Formula & Space group & Case & Method & Theoretical E$_{g}$ [eV] \\
\hline
GeTiO$_{4}$ & P$\bar{4}$2$_{1}$m & (100) slab, 9.1 Å film & DFT-r2SCAN & 2.54 \\
HfGeO4 & I-4m2 & (100) surface, 7.7 Å film & WC & 2.75 \\